Calculated properties

* GaSe-type Ga2SSe bilayer (upper layer Se-Ga-Ga-S, lower layer S-Ga-Ga-Se, from the bottom) sliding from AbbA BccB to AbbA CaaC stacking, sites lettered from the bottom, anions in capitals: r2SCAN+rVV10 (remark: not checked against measurements) shear domain-wall energy per unit length in the FK model 0.659 eV/nm, energy per unit length of a tensile strain soliton (FK model) 1.074 eV/nm, Frenkel–Kontorova width of a tensile-type domain wall 7.68 nm
* a parallel bilayer of MoSi2N4 sliding from AbBcBbA BcCaCcB to AbBcBbA CaAbAaC stacking, at -2% biaxial strain, sites lettered from the bottom, anions in capitals: DFT (LDA) (remark: not checked against measurements) shear domain-wall energy per unit length in the FK model 1.327 eV/nm, energy per unit length of a tensile strain soliton (FK model) 2.292 eV/nm, Frenkel–Kontorova width of a tensile-type domain wall 15.04 nm